First-principles data

Within PBE, the (11-20) surface of TaNbCN in P3m1 (7.5 Å film) is found to have a surface energy of 2.71 J/m². The (11-20) surface of bismuth antimonide in No. 160 (film 4.4 angstroms in thickness) was studied in PBEsol, where its electron affinity equals 4.13 eV. A Bi-for-W substitution (BiW) in MoS₂Te₂W in No. 156 (1 of 4 replaced) was studied in rev-vdW-DF2, where its lattice constant a equals 3.414 Å, its mean distance from the doped site to its 6 nearest neighbours equals 2.881 Å and its change in volume per atom equals 4.175 %. Within PBE, a (11-20) film of GaAlN2 (about 8 Å thick, with In for the outermost Ga) is found to have an ionization energy of 5.18 eV.